Calculated properties

compound	symmetry	system	functional	result
Ca11Al14O32	C2	-	G0W0 from r2SCAN	calculated direct QP gap (G₀W₀+SOC) 6.15 eV; calculated offset of the smallest direct gap above the band gap in G0W0 with SOC 0.00 eV
HgBeS$_2$	I$\bar{4}$2d, tetragonal	-	HSE06	magnetic moment 0.00 μ_B/atom
V$_5$Si$_3$	I4/mcm, tetragonal	-	r2SCAN	K$_0$ 208 GPa
ordered Ba$_{0.875}$Ca$_{0.125}$W$_2$O$_9$Te	Cm, monoclinic	-	r2SCAN	calculated electronic band gap 3.32 eV
ErPdSn	P$\bar{6}$2m, hexagonal	(30$\bar{3}$2) surface	r2SCAN	E$_{surf}$ 1.19 J/m2
L12 Ni3Ge	Pm-3m	-	r2SCAN	elongation of the Wulff shape 1; ECS flatness 1; surface energy weighted by Wulff facet area fractions 1.94 J/m2; 5 nm particle formation energy -0.072 eV per atom; Wadell sphericity of the Wulff polyhedron 0.93
NaNbN2	R-3m	-	HSE06	calculated electronic band gap 1.91 eV
Sr$_4$FeO$_6$	R$\bar{3}$c, rhombohedral	-	r2SCAN	volume 14.5 Å^3/atom
CdAlAsSe	R3m, rhombohedral	-	HSE06	calculated E$_g$ (direct) 2.02 eV
CaCu2Sn2	P4/nmm	(110) surface	r2SCAN	work function 4.12 eV
defect chalcopyrite HgGa$_2$Se$_4$	-	-	DD-r2SCANH with spin-orbit coupling	DD-r2SCANH minimum direct gap minus fundamental gap 0.00 eV
ordered Ta$_{0.2}$Nb$_{0.8}$C	Immm, orthorhombic	-	r2SCAN	G 218 GPa; modulus of elasticity 532 GPa